## YbNi2Si2 (I4/mmm, No. 139), Co_Ni center, 1 in 10
BEEF-vdW results
remark: doubtful
average DOS within approximately ±0.4 eV of the Fermi level: 0.627 states/eV per atom

## Au7In3 (P-3c1), Pd substituting for Au (next to 7 Au and 3 In), 1 in 42
vdW-DF3-opt2 results
average DOS within approximately ±0.4 eV of the Fermi level: 0.258 states/eV per atom

## Pd14ZnAl (P4/mmm, No. 123), Pt_Pd center (site 1 of 5), 1 in 28
WC results
average DOS within approximately ±0.4 eV of the Fermi level: 1.145 states/eV per atom

## Y8PtGe3Te4 (R-3m, No. 166), Vac_Ge^{0} center, 32-atom cell
optB88-vdW results
average DOS within approximately ±0.4 eV of the Fermi level: 0.524 states/eV per atom

## LaAuAl (Imm2, No. 44)
HISS results
average DOS within approximately ±0.4 eV of the Fermi level: 0.435 states/eV per atom

## CaZr3N4 (P63/mmc, No. 194), Ti_Zr center (site 2 of 2), 1 in 18
OFR2 results
average DOS within approximately ±0.4 eV of the Fermi level: 0.259 states/eV per atom

## La6CO5 (C2/m), neutral O vacancy (site 1 of 3), 36-atom cell
PBEsol results
average DOS within approximately ±0.4 eV of the Fermi level: 0.444 states/eV per atom

## BiSbAs2 (Pm, No. 6)
mBEEF results
average DOS within approximately ±0.4 eV of the Fermi level: 0.142 states/eV per atom

## TiTaCo2Al4 (P4mm, No. 99), Co_Al^{0} center (next to 4 Co and 4 Ta), 32-atom cell
r2SCAN+rVV10 results
average DOS within approximately ±0.4 eV of the Fermi level: 0.637 states/eV per atom
degree of spin polarisation around E_F: 8.31 %
M_tot per cell: 4.267 μ_B
highest spin moment of any atom: 1.671 μ_B

## CaTi2Ga4 (I4/mmm, No. 139)
HSE03 results
average DOS within approximately ±0.4 eV of the Fermi level: 0.606 states/eV per atom

## La8Bi2As3PTe2 (C2/m, No. 12)
HSE06 results
average DOS within approximately ±0.4 eV of the Fermi level: 0.278 states/eV per atom
G_VRH: 37.67 GPa
polycrystalline Young's modulus (Hill): 94.40 GPa
energy of mixing ΔE_mix (reference states: La4BiAs2Te and La4BiP2Te, both in space group P2/m): 0.525 meV/atom
Hill-averaged Poisson ratio: 0.253
polycrystalline P-wave velocity: 4.139 km s⁻¹

## CaIn2 (P63/mmc, No. 194)
r2SCAN results
average DOS within approximately ±0.4 eV of the Fermi level: 0.147 states/eV per atom

## Co2NiPt2 (Amm2, No. 38)
PBEsol results
remark: doubtful: it relaxed to a cell whose proportions differ from the given one's by over 8%
average DOS within approximately ±0.4 eV of the Fermi level: 1.128 states/eV per atom
degree of spin polarisation around E_F: -55.30 %
G_VRH: 112.1 GPa
polycrystalline Young's modulus (Hill): 292.3 GPa
highest spin moment of any atom: 1.852 μ_B
energy of mixing ΔE_mix (reference states: Co2Pt3 and Co2Ni3, both in space group I4/mmm): 3.361 meV/atom

## NiNbP2 (P63/mmc, No. 194), W_Nb center, 1 in 8
HSE06 results
average DOS within approximately ±0.4 eV of the Fermi level: 0.284 states/eV per atom

## Ag7PdAl (Imm2)
r2SCAN results
average DOS within approximately ±0.4 eV of the Fermi level: 0.273 states/eV per atom
energy of mixing ΔE_mix (reference states: Pd8Al and Ag8Al, both in space group I4/mmm): -19.32 meV/atom

## Ta13Nb3 (Amm2), neutral Ta vacancy (site 5 of 7), 32-atom cell
PBEsol results
remark: doubtful
average DOS within approximately ±0.4 eV of the Fermi level: 1.212 states/eV per atom